DFT results

ordered Sc0.125Al0.875N [Cm], Co substituting for Al, ordered compound, not a random alloy, Wyckoff site 2a, 4 × N at d_avg = 1.91 Å | hybrid DFT (HSE06) (remark: less sure for a partly filled d or f shell; the host's gap may be too narrow; this method missed its lab check) | (+/0) CTL above the VBM: 0.60 eV | (+/0) CTL below the CBM: 4.77 eV | (0/-) CTL above the VBM: 2.08 eV | (0/-) CTL below the CBM: 3.30 eV | (-/2-) CTL above the VBM: 5.03 eV | (-/2-) CTL below the CBM: 0.35 eV
L1₂-ordered Pt3Ag, (110) single crystal, transport along [001], fully diffuse surface scattering (p = 0) | r2SCAN + a Boltzmann size-effect model (remark: not checked against measurements; its bulk resistivity comes from a calculation that missed its lab check) | square-wire resistivity at 295 K and 5 nm linewidth: 26.6 μΩ cm | square-wire resistivity at 295 K and 10 nm linewidth: 18.2 μΩ cm | square-wire resistivity at 295 K and 20 nm linewidth: 13.7 μΩ cm
hydroxylated monoclinic HfO2(-111), with 2.3 terminal OH and 2.3 bridging OH per nm², reaction O-H* + (O)2Hf(NMe2)2* → (O)3Hf(NMe2)* + HNMe2 (later ligand exchange; following O-H* + Hf(NMe2)4 → O-Hf(NMe2)3* + HNMe2 and then O-H* + O-Hf(NMe2)3* → (O)2Hf(NMe2)2* + HNMe2; the grafted Hf is bonded to four O of the surface), 1.31 nm² cell | HSE06-D3(BJ)//r2SCAN+rVV10 (remark: not checked against measurements; the initial surface has a lower form) | reaction energy including product desorption, at the best site found: 1.04 eV
gas-phase reaction HfCl4 + NH3 → HfCl3(NH2) + HCl | r2SCAN-D4//PBE0-D3(BJ) (remark: not checked against measurements; the saddle lies below the separated products; the barrier from the reactants' complex may be much higher) | single-step enthalpy of the transition state relative to separated reactants at 298 K: 63.6 kJ/mol